{"compound": "Si(100)-(2×1), with one NH2 and one H on each dimer, and every NH2 on the same side of the row", "system": "I atom (in H2ISi; bonded to Si) of reacted SiH2I2 (split into H2ISi (on N) and I (with no bond to the surface)), coverage 0.85 per nm²", "method": "r2SCAN on r2SCAN+rVV10 geometries", "remark": "other products may be lower", "Bader charge of I (ground state) [e]": -0.57, "Bader charge of I (with the core hole, counting its charge) [e]": 0.11, "adsorbate's gain of Bader electrons with the core hole (which overstates the charge transfer)": 0.16}